We ran r2SCAN+D3(BJ) on a neutral Pd vacancy in Ti4Nb3Pd (space group Pmmm) (32-atom cell) and found that its density of states within about 0.4 eV of the Fermi level is 1.428 states/eV per atom.
We ran GGA-PBEsol on the (111) face of iridium silicide Ir2Si (space group Fm-3m, #225) (12.9 Å slab) and found that its work function is 5.30 eV.
We ran r2SCAN+rVV10 on a trirutile Cr2TeO6(001) slab (18.3 Å slab) and found that its ionization energy is 7.26 eV.
When a neutral missing Au atom (v_Au) (site 1 of 4) in gold indium antimonide Au4In3Sb3 (space group P3m1, #156) (30 atoms/cell) is calculated with r2SCAN+SOC, the density of states within about 0.4 eV of the Fermi level is 0.356 states/eV per atom.
When neutral Pt on the Sn site (Pt_Sn) in hafnium tin platinum sulfide HfSnPtS6 (space group P3m1, #156) (relative to the pure elements, supercell of 36 atoms) is calculated with PET-MAD-S 1.6+D3(BJ) (machine-learned potential), the defect formation energy is 0.19 eV.
When the (110) surface of Fe4Rh5Zn (space group P4/mmm) (8.4 Å film) is calculated with r2SCAN+rVV10, the net moment is 1.79 μB/atom.
When an intermetallic Ga3Bi(10-10) slab (space group P6_3/mmc, #194) (11.4 Å slab) is calculated with GGA-PBEsol, the mean distance to the nearest neighbour is 2.868 Å, the distance between the film's outermost nuclei is 9.352 Å and the shortest distance between two atoms is 2.804 Å.
We ran r2SCAN-L on intermetallic Ti4Cu5Ag7 (space group P-43m, #215) (remark: doubtful: it includes the strain energy of another functional's geometry) and found that its energy of formation is 0.16 eV/atom.
We ran GGA-PBEsol on the scandium iron aluminum germanide Sc2FeAl4Ge2 (space group I4/mmm, #139) and found that its computed band gap is 0.00 eV.
We ran HSE06 hybrid DFT on intermetallic V5Tl (space group Cmmm, #65) and found that its energy of formation is 0.10 eV/atom.
We ran DFT-LDA on an ordered Cd0.2Hg0.8S0.4Se0.6(100) slab (space group I-4m2, #119) (6.4 Å slab) and found that its ionization energy is 5.54 eV.
When ordered Mg0.125Zn0.5Cd0.375S0.25Se0.25Te0.5 (space group P1, #1) is calculated with HSE06 hybrid DFT, the computed band gap is 2.09 eV.